Calculations on an O atom (neighbours Ga at 1.93 Å (which has 5 O), In at 2.22 Å (5 O), In at 2.27 Å (4 O), In at 2.34 Å (6 O); 2.65 Å from the defect) at an O vacancy (charge +1; the missing O was bonded to 1 In and 3 Zn; nearest metals Zn at 2.0 Å, In at 2.1 Å, Zn at 2.2 Å, Zn at 2.5 Å and Zn at 3.4 Å) in glassy InGaZnO4 with HSE06 on r²SCAN geometries (remark: not checked against measurements; a learned potential made the glass; it may ionize in a larger cell; this form is never the stable one in HSE06) yield an isotropic hyperfine interaction constant of the ¹⁷O nucleus of -95.0 MHz, an oxygen-17 principal hyperfine parameter A of smallest magnitude of -85.0 MHz, a ¹⁷O hyperfine tensor eigenvalue of second-largest magnitude of -85.0 MHz and an oxygen-17 principal hyperfine parameter A of largest magnitude of -115 MHz.